DFT results

Sn4GeC3 (P-43m) | vdW-DF-cx (remark: doubtful: it includes the strain energy of another functional's geometry) | heat of formation: 0.76 eV per atom
Zr3TiPt4Si4 (Pm) | r²SCAN | heat of formation: -1.19 eV per atom